DFT results

- CuZnTi(PO4)3 (space group R3c): r2SCAN shifted to the HSE06 gap theoretical onset above band gap 0.12 eV, onset of direct absorption at 10 per μm 2.51 eV, direct absorption at 589 nm 0.00 per μm, efficiency of an ideal solar cell 0.5 μm thick by direct absorption 12.6 %
- Li3FeV(PO4)2(OH)2 (space group P1): r2SCAN+U shifted to the HSE06 gap theoretical onset above band gap 1.24 eV, onset of direct absorption at 10 per μm 3.47 eV, direct absorption at 589 nm 0.00 per μm, efficiency of an ideal solar cell 0.5 μm thick by direct absorption 2.6 %
- CeUCl6 (space group P-6): r2SCAN+U shifted to the HSE06 gap theoretical onset above band gap 0.10 eV, onset of direct absorption at 10 per μm 5.87 eV, direct absorption at 589 nm 0.00 per μm, efficiency of an ideal solar cell 0.5 μm thick by direct absorption 3.9 %
- wurtzite BAs (space group P63mc): r2SCAN shifted to the HSE06 gap theoretical onset above band gap 1.79 eV, onset of direct absorption at 10 per μm 4.16 eV, direct absorption at 589 nm 0.00 per μm, efficiency of an ideal solar cell 0.5 μm thick by direct absorption 0.5 %
- Ca5As8 (space group C2/m): r2SCAN+rVV10 shifted to the HSE06 gap theoretical onset above band gap 0.49 eV, onset of direct absorption at 10 per μm 1.95 eV, direct absorption at 589 nm 26 per μm, efficiency of an ideal solar cell 0.5 μm thick by direct absorption 19.4 %
- K2Mg3GeAs4 (space group C222): r2SCAN+rVV10 shifted to the HSE06 gap theoretical onset above band gap 0.41 eV, onset of direct absorption at 10 per μm 1.83 eV, direct absorption at 589 nm 9.8 per μm, efficiency of an ideal solar cell 0.5 μm thick by direct absorption 21.2 %
- Fr2ZnGe (space group Cmcm): r2SCAN shifted to the HSE06 gap + spin-orbit coupling theoretical onset above band gap 0.60 eV, onset of direct absorption at 10 per μm 1.28 eV, direct absorption at 589 nm 44 per μm, efficiency of an ideal solar cell 0.5 μm thick by direct absorption 6.5 %
- Na2CaHgSb2 (space group Pmc2_1): r2SCAN shifted to the HSE06 gap + spin-orbit coupling theoretical onset above band gap 0.04 eV, onset of direct absorption at 10 per μm 1.65 eV, direct absorption at 589 nm 33 per μm, efficiency of an ideal solar cell 0.5 μm thick by direct absorption 5.4 %
- CsHgRuBr6 (space group C2): r2SCAN+rVV10 shifted to the HSE06 gap theoretical onset above band gap 0.02 eV, onset of direct absorption at 10 per μm 1.90 eV, efficiency of an ideal solar cell 0.5 μm thick by direct absorption 16.7 %
- Ba3NiRuSbO9 (space group P-3m1): r2SCAN+U shifted to the HSE06 gap theoretical onset above band gap 0.27 eV, onset of direct absorption at 10 per μm 3.13 eV, direct absorption at 589 nm 0.00 per μm, efficiency of an ideal solar cell 0.5 μm thick by direct absorption 5.6 %
- Ir(HF2)F4 (space group C2/m): r2SCAN+rVV10 shifted to the HSE06 gap theoretical onset above band gap 0.06 eV, onset of direct absorption at 10 per μm 2.99 eV, direct absorption at 589 nm 0.15 per μm, efficiency of an ideal solar cell 0.5 μm thick by direct absorption 10.5 %
- BaCd2As2S6 (space group Cmce): r2SCAN+rVV10 shifted to the HSE06 gap theoretical onset above band gap 0.34 eV, onset of direct absorption at 10 per μm 3.44 eV, direct absorption at 589 nm 0.00 per μm, efficiency of an ideal solar cell 0.5 μm thick by direct absorption 6.3 %
- BaIn2P2 (space group P2/m): r2SCAN+rVV10 shifted to the HSE06 gap theoretical onset above band gap 0.41 eV, onset of direct absorption at 10 per μm 2.29 eV, direct absorption at 589 nm 5.9 per μm, efficiency of an ideal solar cell 0.5 μm thick by direct absorption 24.7 %
- Ca2InGaTe5 (space group Cmc2_1): r2SCAN+rVV10 shifted to the HSE06 gap theoretical onset above band gap 0.23 eV, onset of direct absorption at 10 per μm 1.82 eV, direct absorption at 589 nm 17 per μm, efficiency of an ideal solar cell 0.5 μm thick by direct absorption 25.3 %
- CsPbCuS2 (space group P2/c): r2SCAN+rVV10 shifted to the HSE06 gap theoretical onset above band gap 0.78 eV, onset of direct absorption at 10 per μm 2.80 eV, direct absorption at 589 nm 0.26 per μm, efficiency of an ideal solar cell 0.5 μm thick by direct absorption 11.9 %
- Ca3Si4P6 (space group P2_1/m): r2SCAN shifted to the HSE06 gap theoretical onset above band gap 1.14 eV, onset of direct absorption at 10 per μm 2.76 eV, direct absorption at 589 nm 1.7 per μm, efficiency of an ideal solar cell 0.5 μm thick by direct absorption 10.0 %